Calculated properties

Calculations on silicon-site zirconium complexed with oxygen-site sulfur in α-quartz silicon(IV) oxide (total spin moment of 0 μB in the +2 charge state and 1 μB in the +1 charge state, with a metastable structure in the +2 charge state) with DFT (r2SCAN) (remark: it has rearranged away from the named sites; one vibration describes it poorly; such barriers missed their lab check, and real ones can be far lower) yield a ΔE_b for hole capture, q = +1 (classical, from potential energy curves along the configuration coordinate) of 0.77 eV.

Calculations on N on C's site next to O on C's site in 4H-SiC (space group P63mc) (on the hexagonal site of C and the hexagonal site of C, net spin 1 μB at charge +2 and 0 μB at charge +1, in a metastable form at charge +1) with DD-r²SCAN (remark: the pair isn't bound at some charges; such barriers missed their lab check, and real ones can be far lower) yield a ΔE_b for hole capture, q = +1 (classical, from potential energy curves along the configuration coordinate) of 0.14 eV and a Marcus barrier for valence-band hole capture by the +1 charge state of 0.33 eV.

Calculations on magnesium-site gold in magnesium monoxide (N↑ − N↓ equivalent to 2 μB at q = +1 and 1 μB at q = 0) with hybrid DFT (HSE06) (remark: the spin is unsure; the carrier changes its orbital on the way; from an extrapolated curve; such barriers missed their lab check, and real ones can be far lower) yield a classical e⁻ capture barrier (CCD curve crossing, q_initial = +1) of 1.53 eV.

Calculations on oxygen-site carbon in zinc monoxide (N↑ − N↓ equivalent to 0 μB at q = +4 and 1 μB at q = +3) with hybrid DFT (HSE06) (remark: the same atoms are lower as another defect; one charge is never the lowest (negative U); an unsure charge correction; from an extrapolated curve; such barriers missed their lab check, and real ones can be far lower) yield a classical e⁻ capture barrier (CCD curve crossing, q_initial = +4) of 0.00 eV, a Marcus electron-capture barrier, q = +4 of 0.00 eV and a Marcus barrier for valence-band hole capture by the +3 charge state of 0.01 eV.

With HISS, we obtain for tellurium at a substitutional site complexed with tin at a substitutional site in elemental silicon (N↑ − N↓ equivalent to 1 μB at q = +1 and 0 μB at q = 0) (remark: depends on the cell's size; such barriers missed their lab check, and real ones can be far lower) a classical e⁻ capture barrier (CCD curve crossing, q_initial = +1) of 0.31 eV and a Marcus electron-capture barrier, q = +1 of 0.16 eV.

Calculations on nitrogen-site phosphorus complexed with gallium-site aluminum in gallium mononitride (N↑ − N↓ equivalent to 1 μB at q = +1 and 0 μB at q = 0) with DFT (r2SCAN) (remark: the pair isn't bound at some charges; one charge would lose its carrier to a band; depends on the cell's size; such barriers missed their lab check, and real ones can be far lower) yield a ΔE_b for hole capture, q = 0 (classical, from potential energy curves along the configuration coordinate) of 0.10 eV.

Calculations on interstitial hydrogen complexed with a gallium-on-arsenic antisite defect in gallium monoarsenide (N↑ − N↓ equivalent to 0 μB at q = +1 and 1 μB at q = 0) with hybrid DFT (HSE06) (remark: the spin is unsure; such barriers missed their lab check, and real ones can be far lower) yield a ΔE_b for hole capture, q = 0 (classical, from potential energy curves along the configuration coordinate) of 0.00 eV.

Calculations on Be on Zr's site in monoclinic ZrO2 (space group P21/c) (net spin 0 μB at charge 0 and 1 μB at charge -1, in a metastable form at charge 0) with hybrid DFT (HSE06) (remark: it has rearranged away from the named sites; the same atoms are lower as another defect; one charge is never the lowest (negative U); from an extrapolated curve; such barriers missed their lab check, and real ones can be far lower) yield a classical e⁻ capture barrier (CCD curve crossing, q_initial = 0) of 0.01 eV and a Marcus electron-capture barrier, q = 0 of 0.01 eV.

With HISS, we obtain for titanium-site manganese in rutile (titanium(IV) oxide) (N↑ − N↓ equivalent to 4 μB at q = +1 and 3 μB at q = 0) (remark: the same atoms are lower as another defect; depends on the cell's size; the host also self-traps holes; from an extrapolated curve; such barriers missed their lab check, and real ones can be far lower) a ΔE_b for hole capture, q = 0 (classical, from potential energy curves along the configuration coordinate) of 0.07 eV and a Marcus barrier for valence-band hole capture by the 0 charge state of 0.06 eV.

Calculations on a vacant gallium site complexed with oxygen-site nitrogen in beta-gallium sesquioxide (space group C2/m) (4 O around the Ga site (mean 1.84 Å) and 3 Ga around the O site (mean 1.87 Å), M = 0 μ_B for charge -2, 1 μ_B for charge -3) with DD-r²SCAN (remark: one charge is never the lowest (negative U); a lower electronic state was found; the pair isn't bound at some charges; one vibration describes it poorly; such barriers missed their lab check, and real ones can be far lower) yield a classical e⁻ capture barrier (CCD curve crossing, q_initial = -2) of 0.38 eV.

Calculations on hafnium-site lanthanum complexed with oxygen-site carbon in monoclinic hafnium(IV) oxide (at the O site with 4 Hf neighbors (average distance 2.20 Å), spin moment 1 μB in the 0 charge state and 0 μB in the -1 charge state) with DD-r²SCAN (remark: the host also self-traps holes; such barriers missed their lab check, and real ones can be far lower) yield a ΔE_b for hole capture, q = -1 (classical, from potential energy curves along the configuration coordinate) of 1.56 eV and a Marcus barrier for valence-band hole capture by the -1 charge state of 1.43 eV.

Calculations on aluminum-site carbon in aluminium nitride (N↑ − N↓ equivalent to 1 μB at q = 0 and 0 μB at q = -1) with DFT (r2SCAN) (remark: such barriers missed their lab check, and real ones can be far lower) yield a classical e⁻ capture barrier (CCD curve crossing, q_initial = 0) of 0.01 eV, a Marcus electron-capture barrier, q = 0 of 0.01 eV and a Marcus barrier for valence-band hole capture by the -1 charge state of 0.49 eV.